Calculated properties

Formula; Symmetry; Case; Theory; Remark; Result
monoclinic ZrO2; P21/c; F on O's site next to N on O's site, charge +1, spin 1/2, on the O site with 3 Zr at a mean 2.09 Å and the O site with 3 Zr at a mean 2.09 Å, about C1 symmetry, nucleus: Zr with 5 O at 2.05 to 2.22 Å, 1 N at 2.13 Å and 1 F at 2.35 Å, 2.13 Å from the atom with the most spin; DD-PBE0 on HSE06 geometries; "this charge is never the stable one; the sign means little, as η is near 1"; quadrupole interaction constant eQV_zz/h for zirconium-91 -41.1 MHz
HfZrO4; Pc; Ta on Hf's site next to Y on Hf's site, polar orthorhombic phase, Hf and Zr in alternate (001) planes, charge +1, spin 1/2, about C1 symmetry, nucleus: Zr with 7 O at 2.04 to 2.26 Å, 3.13 Å from the atom with the most spin; r2SCAN on HSE06 geometries; a lower, rearranged state exists; "quadrupole interaction constant eQV_zz/h for zirconium-91 21.3 MHz; Voronoi spin population of the atom -0.007 electrons"